{"compound": "gaseous CrOBr3", "system": "name: tribromooxochromium", "method": "binary-encounter-Bethe (BEB) theory on Hartree-Fock orbitals with an ωB97M-V threshold", "remark": "not checked against measurements; its ionization threshold is unsure; Hartree-Fock's electronic state may differ from DFT's", "total cross section for ionization by electron impact at 100 eV [Å²]": 14.1, "total cross section for ionization by electron impact at 200 eV [Å²]": 11.2, "total cross section for ionization by electron impact at 500 eV [Å²]": 6.57, "total cross section for ionization by electron impact at 1000 eV [Å²]": 4.00}
{"compound": "electron-attachment-induced cleavage of vapor-phase SbF2Br into neutral SbF2 and the atomic bromine anion", "method": "ωB97M-V//ωB97X-D3(BJ)", "remark": "not checked against measurements", "0 K thermochemical threshold energy [eV]": -0.30}
{"compound": "one silver atom on an unsupported 1H-MoSe2 monolayer with two neighbouring columns of selenium removed", "system": "at the transition state for passing through", "method": "r2SCAN+rVV10", "E_def of the sheet [eV]": 0.40}
{"compound": "gas-phase reaction GeF4(SMe2) → GeF4 + Me2S", "method": "a collision-limit estimate on ωB97M(2)//PBE0-D3(BJ)", "remark": "not checked against measurements; at the collision or kT/h limit", "log₁₀ of the upper-bound high-pressure-limit rate coefficient in s⁻¹ at 200 °C": 13.0, "log₁₀ of the upper-bound high-pressure-limit rate coefficient in s⁻¹ at 300 °C": 13.1}
{"compound": "adsorbed H2S on amorphous InGaZnO4 at an OH coverage of 6.9 groups per nm²", "system": "coverage 0.86 per nm², intact", "method": "RPA@PBEsol//r2SCAN+rVV10", "remark": "not checked against measurements; one small patch, and a learned potential made the glass; the surface is metastable, as it has a lower form; at best metastable, as a reacted form is lower in r2SCAN+rVV10", "adsorption energy E_ads (negative = exothermic) [eV]": -0.34}
{"compound": "gaseous GaH", "system": "name: gallium monohydride", "method": "ωB97M-V//ωB97X-D3(BJ)", "Ga 4p contribution to the orbital from which the electron is removed in vertical ionisation [%]": 37, "H 1s contribution to the orbital from which the electron is removed in vertical ionisation [%]": 33, "Ga 4s contribution to the orbital from which the electron is removed in vertical ionisation [%]": 25, "hole-orbital weight outside the occupied free-atom shells (vertical ionization) [%]": 5, "RMS radius of the orbital vacated by vertical ionization [Å]": 1.7}
{"compound": "bilayer of GaSe-type Ga2SSe (Se-Ga-Ga-S from the bottom) on H-MoTe2 in AbA CbbC stacking", "system": "sites lettered from the bottom, anions in capitals, strained to a common lattice", "method": "optB86b-vdW", "remark": "not checked against measurements; sensitive to the choice of valence shells", "energy relative to AbA BaaB stacking [meV per unit cell]": 15.85, "interlayer distance between facing atomic planes [Å]": 3.412}
{"compound": "Al", "space_group": "Fm-3m", "system": "Mn-H pair (Mn on Al's site and interstitial H), 108-site supercell, 1.73 Å apart, sharing 3 host neighbours, H beside 3 Al", "method": "r2SCAN", "nearest H–Al separation [Å]": 1.85}
{"compound": "CO overlayer on ZrSi2(021) (Si termination, c < a < b)", "system": "0.92 nm² cell", "method": "rev-vdW-DF2", "eΦ at an adsorbate coverage of 1.1 per nm² [eV]": 5.08, "q_Bader per adsorbate (average, 1.1 nm⁻²) [e]": -0.35, "eΦ at an adsorbate coverage of 4.4 per nm² [eV]": 5.39, "q_Bader per adsorbate (average, 4.4 nm⁻²) [e]": -0.34, "eΦ at an adsorbate coverage of 6.6 per nm² [eV]": 5.55, "q_Bader per adsorbate (average, 6.6 nm⁻²) [e]": -0.33}
{"compound": "beta-Ga2O3", "space_group": "C2/m", "system": "Al on Ga's site, tetrahedral Ga site, neutral, 1e20 defects/cm³", "method": "r2SCAN + T-matrix and Boltzmann transport", "remark": "this method missed its lab check", "⟨τph-def⁻¹⟩ at 1.5 THz [ns⁻¹]": 0.21, "⟨τph-def⁻¹⟩ at 2 THz [ns⁻¹]": 0.82, "⟨τph-def⁻¹⟩ at 3 THz [ns⁻¹]": 4.0, "⟨τph-def⁻¹⟩ at 4 THz [ns⁻¹]": 18, "⟨τph-def⁻¹⟩ at 6 THz [ns⁻¹]": 49}
{"compound": "the reaction CH2CHCH* → CH2CHC* + H* on Ir(211)", "method": "optB88-vdW//rev-vdW-DF2", "remark": "the same calculation in rev-vdW-DF2 missed its lab check", "activation energy from the adsorbed reactant [eV]": 0.98}
{"compound": "polar orthorhombic (Pca21) ZrO2 with Sc on 6.25% of the cation sites, compensating vacancies on 1.56% of the O sites and uncompensated vacancies on 1.56% of the O sites", "system": "stress-free, one quasi-random Zr30Sc2O62 cell", "method": "HSE06", "remark": "not checked against measurements", "mean strain-clamped static permittivity, electronic plus ionic": 24.9, "one third of the trace of the optical dielectric tensor": 4.80, "low-frequency dielectric constant along [100], the long axis, at constant strain": 20.8, "clamped static relative permittivity along b": 26.0, "κ along the polar axis c (static, fixed strain)": 27.9}
{"compound": "the reaction C2H2* → CHC* + H* on Ni/Si-terminated NiSi(111) precovered with 13.0 Si per nm²", "system": "1.16 nm² cell", "method": "harmonic transition-state theory on rev-vdW-DF2", "remark": "this method missed its lab check on clean surfaces' barriers", "base-10 logarithm of the forward reaction rate constant in s⁻¹ at 200 °C": -2.7, "base-10 logarithm of the forward reaction rate constant in s⁻¹ at 300 °C": 0.1, "base-10 logarithm of the forward reaction rate constant in s⁻¹ at 400 °C": 2.1, "log10 of the reverse rate constant in s⁻¹ at 300 °C, per site at unit coverages": 3.9, "reactive sticking coefficient at 300 °C (log10)": 0.0}
{"compound": "gaseous Al(MeCp)Me", "system": "name: methyl(methylcyclopentadienyl)aluminium", "method": "ωB97X-D3(BJ)", "zero-point vibrational energy (ZPVE) [eV]": 4.015}
{"compound": "(In, Y)-codoped w-AlN with In on 16.7% and Y on 16.7% of cation sites", "system": "stress-free, one quasi-random Al32In8Y8N48 cell", "method": "HSE06", "longitudinal wave velocity along the c axis at constant electric displacement [km/s]": 8.20}
{"compound": "clean (110) facet of Mo", "system": "Mo(CO)6 adsorbed on a full inhibitor layer of hexanethiol (bound by HexSH → C6H13* + S* + ½ H2; 2.6 per nm²), less one molecule per cell,, 1.54 nm² cell, gas at 10 Pa", "method": "transition-state theory on optB88-vdW//r2SCAN+rVV10", "remark": "not checked against measurements; the adsorbed molecule has taken so much charge that it has all but reacted; with estimated vibrations", "base-10 logarithm of the equilibrium fractional coverage of the intact adsorbate at 250 °C, without reactions": 0.0}
{"compound": "the reaction AlH3* → AlH2* + H* on Rh(111)", "method": "harmonic transition-state theory on r2SCAN+rVV10//rev-vdW-DF2", "remark": "the same calculation in rev-vdW-DF2 missed its lab check on barriers; the slab's lower magnetic state isn't used", "base-10 logarithm of the forward reaction rate constant in s⁻¹ at 200 °C": 13.0, "base-10 logarithm of the forward reaction rate constant in s⁻¹ at 300 °C": 13.0, "base-10 logarithm of the forward reaction rate constant in s⁻¹ at 400 °C": 13.1, "reactive sticking coefficient at 300 °C (log10)": 0.0}
{"compound": "W2 cluster on defective freestanding 1L-MoS2, with 1 of every 16 top-face S atoms missing", "system": "lowest form found, unreacted with the surface", "method": "PBEsol", "remark": "the same calculation in r2SCAN+rVV10 missed its lab check; each separated part has a vacancy of its own; rests on an intact structure that is metastable against reacting with the surface; the flat form isn't level", "binding energy per atom relative to isolated adatoms (positive = bound) [eV]": 0.35, "adatom detachment energy (one atom, final state an isolated adatom) [eV]": 0.70}
{"compound": "CaF2-type platinum dialuminide", "system": "r2SCAN structure", "method": "HSE06 + Boltzmann transport with a constant mean free path", "remark": "the same calculation in r2SCAN missed its lab check", "ordinary Hall coefficient R0 in the weak-field limit at 295 K (negative for electron-like carriers) [×10⁻¹⁰ m³/C]": 0.521}
{"compound": "gas-phase reaction Si(nPr)(OMe)3 + NH3 → Si(NH2)(OMe)3 + C3H8", "method": "transition-state theory on ωB97M(2)//PBE0-D3(BJ)", "remark": "not checked against measurements; the barrier from the reactants' complex may be much higher", "decadic logarithm of the rate per molecule (s⁻¹) at T = 200 °C with 100 Pa of the co-reactant": -23.1, "decadic logarithm of the rate per molecule (s⁻¹) at T = 300 °C with 100 Pa of the co-reactant": -18.8, "decadic logarithm of the rate per molecule (s⁻¹) at T = 400 °C with 100 Pa of the co-reactant": -15.7}
{"compound": "carborundum (SiC)", "space_group": "P63mc", "system": "Tl on Si's site at the triple Shockley stacking fault (5,3) on (0001), 4H polytype, Zhdanov numbers counted towards the Si face, charge -1, relative to its hexagonal site in the bulk on the polar fault's lower-energy side", "method": "PBEsol on rescaled r2SCAN geometries (VASP)", "remark": "not checked against measurements; uncertain by about 0.01 eV from the potential step across the fault", "segregation energy E_seg (negative if favorable) in locally cubic stacking, 0.9 Å from the fault center on the anion-face side [eV]": 0.127, "E_seg (hexagonal stacking, 1.6 Å from the fault midplane toward the cation face) [eV]": 0.052}
{"compound": "gaseous HfF2(NMe2)", "system": "name: (dimethylamido)difluorohafnium", "method": "ωB97M-V//ωB97X-D3(BJ)", "Hf 5d contribution to the orbital from which the electron is removed in vertical ionisation [%]": 52, "Hf 6s contribution to the orbital from which the electron is removed in vertical ionisation [%]": 42, "hole-orbital weight outside the occupied free-atom shells (vertical ionization) [%]": 5, "RMS radius of the orbital vacated by vertical ionization [Å]": 1.7}
{"compound": "first transition state in the aqueous oxidation of the Si-Ge bond of Si(GeH3)3-GeH3 (a cluster model of SiGe) by HO2⁻", "system": "3 further explicit waters, etchant at 1 mol/L, multistep oxidation; at this point: Si-O forms", "method": "ωB97M-V/SMD//B3LYP-D4", "Wiberg bond index of the Si–Ge bond to the leaving group": 0.97, "q_IAO(central Si) [e]": 0.16, "IAO charge on the leaving Ge [e]": 0.25, "WBI(Si–O, forming)": 0.16}
{"compound": "wurtzite AlN", "space_group": "P63mc", "system": "Co on Al's site, in its lowest form at each charge", "method": "r2SCAN", "remark": "not checked against measurements", "relaxation volume ΔV_rel of the +1 charge state, Fermi energy at the valence band edge [Å3]": 1.3, "Ω_rel for q = +1 with EF at the conduction-band minimum [Å3]": 8.1, "gradient of formation energy against tensile biaxial strain, (001) plane, charge +1, p-type limit (EF at VBM) [meV/%]": 73, "strain derivative of the defect formation energy under uniaxial tension along [100], charge state +1, Fermi level at the VBM [meV/%]": 26}